| crystal | system | method | remark | result |
|---|---|---|---|---|
| reaction Ti(N(CH3)2)2* → Ti(CH3NCH2)(N(CH3)2)* + H* on Si-terminated C54-TiSi2(111) | - | harmonic transition-state theory on rev-vdW-DF2 | this method missed its lab check on barriers; the barrier may be too low, as DFT didn't follow the whole path | log10 of the forward rate constant in s⁻¹ at 200 °C 4.2; log10 of the forward rate constant in s⁻¹ at 300 °C 5.6; log10 of the forward rate constant in s⁻¹ at 400 °C 6.7; log10 of the reverse rate constant in s⁻¹ at 300 °C, per site at unit coverages 7.1 |
| elementary step *MoH → *Mo + *H on Mo(111) | - | harmonic transition-state theory on r²SCAN+rVV10//rev-vdW-DF2 | the same calculation in rev-vdW-DF2 missed its lab check on barriers | log10 of the forward rate constant in s⁻¹ at 200 °C 10.4; log10 of the forward rate constant in s⁻¹ at 300 °C 10.9; log10 of the forward rate constant in s⁻¹ at 400 °C 11.2; log10 of the reverse rate constant in s⁻¹ at 300 °C, per site at unit coverages 11.3 |
| the reaction CCHCHCHCHCC* + O* → CCHCHCCHCC* + OH* on Ru(10-15) | - | harmonic transition-state theory on RPBE//rev-vdW-DF2 | the barrier may be far too high, as the path may not begin at the reactant's lowest pose | log10 of the site-normalized forward rate constant in s⁻¹ at unit coverages, 200 °C -5.8; log10 of the site-normalized forward rate constant in s⁻¹ at unit coverages, 300 °C -2.4; log10 of the site-normalized forward rate constant in s⁻¹ at unit coverages, 400 °C 0.0; log10 of the reverse rate constant in s⁻¹ at 300 °C, per site at unit coverages -0.9 |
| SiHF2_ads → SiF2_ads + H_ads on silicon-terminated tetragonal MoSi2(112) | - | harmonic transition-state theory on RPBE//rev-vdW-DF2 | no saddle, as the path falls straight to the products | log10 of the forward rate constant in s⁻¹ at 200 °C 5.9; log10 of the forward rate constant in s⁻¹ at 300 °C 6.9; log10 of the forward rate constant in s⁻¹ at 400 °C 7.7; log10 of the reverse rate constant in s⁻¹ at 300 °C, per site at unit coverages 7.4 |
| conversion of AlF* + H* to Al* + HF* over the rhodium (211) surface | - | harmonic transition-state theory on optB88-vdW//rev-vdW-DF2 | the same calculation in rev-vdW-DF2 missed its lab check on barriers | log10 of the site-normalized forward rate constant in s⁻¹ at unit coverages, 200 °C -7.8; log10 of the site-normalized forward rate constant in s⁻¹ at unit coverages, 300 °C -4.1; log10 of the site-normalized forward rate constant in s⁻¹ at unit coverages, 400 °C -1.5; log10 of the reverse rate constant in s⁻¹ at 300 °C, per site at unit coverages 12.5 |
| dissociation of Ru(CH3CH(CH2)CH3)Cl3* into Ru(CH3C(CH2)CH3)Cl3* and H* on Al-terminated RuAl(100) | - | harmonic transition-state theory on rev-vdW-DF2 | this method missed its lab check on barriers; the barrier may be too low, as DFT didn't follow the whole path | log10 of the forward rate constant in s⁻¹ at 200 °C 9.1; log10 of the forward rate constant in s⁻¹ at 300 °C 9.7; log10 of the forward rate constant in s⁻¹ at 400 °C 10.2; log10 of the reverse rate constant in s⁻¹ at 300 °C, per site at unit coverages 9.0 |
| dissociation of adsorbed Al(CH3)2F into adsorbed Al(CH3)F and CH3 on the Al-terminated Al3Ta(110) surface | - | harmonic transition-state theory on r²SCAN+rVV10//rev-vdW-DF2 | the same calculation in rev-vdW-DF2 missed its lab check on barriers; the saddle has no imaginary mode on a rigid slab | log10 of the forward rate constant in s⁻¹ at 200 °C 8.0; log10 of the forward rate constant in s⁻¹ at 300 °C 8.9; log10 of the forward rate constant in s⁻¹ at 400 °C 9.6; log10 of the reverse rate constant in s⁻¹ at 300 °C, per site at unit coverages 10.7; log10 of the reactive uptake coefficient per gas-surface collision at T = 300 °C 0.0 |
| Si2H6(ads) → 2 SiH3(ads) on TaSi2(10-12) with Si termination | - | harmonic transition-state theory on rev-vdW-DF2 | this method missed its lab check on barriers; an adsorbate has partly split; it probably has a faster way to split; no saddle, as the path falls straight to the products | log10 of the forward rate constant in s⁻¹ at 200 °C 11.0; log10 of the forward rate constant in s⁻¹ at 300 °C 11.3; log10 of the forward rate constant in s⁻¹ at 400 °C 11.4 |
| reaction ScCp2Cl* + Al* → ScCp2* + AlCl* on Al/Sc-terminated Al3Sc(111) | - | harmonic transition-state theory on RPBE//rev-vdW-DF2 | - | log10 of the site-normalized forward rate constant in s⁻¹ at unit coverages, 200 °C 5.6; log10 of the site-normalized forward rate constant in s⁻¹ at unit coverages, 300 °C 6.8; log10 of the site-normalized forward rate constant in s⁻¹ at unit coverages, 400 °C 7.7; log10 of the reverse rate constant in s⁻¹ at 300 °C, per site at unit coverages 8.3 |
| elementary step CH3NCH2* → CH3NCH* + H* at the Si/Ti-terminated (0001) surface of Ti5Si3 | - | harmonic transition-state theory on r²SCAN+rVV10//rev-vdW-DF2 | the same calculation in rev-vdW-DF2 missed its lab check on barriers; run without spin, with rev-vdW-DF2's change with spin added; the program warned about an electronic state | log10 of the forward rate constant in s⁻¹ at 200 °C 9.2; log10 of the forward rate constant in s⁻¹ at 300 °C 9.9; log10 of the forward rate constant in s⁻¹ at 400 °C 10.4; log10 of the reverse rate constant in s⁻¹ at 300 °C, per site at unit coverages -5.0; log10 of the reactive uptake coefficient per gas-surface collision at T = 300 °C 0.0 |
| loss of one O atom from adsorbed HCHO to the Ir(111) surface, leaving CH2* and O*, at a fluorine precoverage of 13.6 atoms per nm² | lateral cell area: 1.03 nm² | harmonic transition-state theory on RPBE//rev-vdW-DF2 | the barrier may be too high, as the path starts above the reactants' lowest state | log10 of the forward rate constant in s⁻¹ at 200 °C -5.7; log10 of the forward rate constant in s⁻¹ at 300 °C -2.6; log10 of the forward rate constant in s⁻¹ at 400 °C -0.3; log10 of the reverse rate constant in s⁻¹ at 300 °C, per site at unit coverages 11.7 |
| surface reaction COOH_ads → CO2_ads + H_ads on single-crystal W(110) | - | harmonic transition-state theory on r²SCAN+rVV10//rev-vdW-DF2 | the same calculation in rev-vdW-DF2 missed its lab check on barriers | log10 of the forward rate constant in s⁻¹ at 200 °C 6.9; log10 of the forward rate constant in s⁻¹ at 300 °C 7.9; log10 of the forward rate constant in s⁻¹ at 400 °C 8.6; log10 of the reverse rate constant in s⁻¹ at 300 °C, per site at unit coverages -1.1 |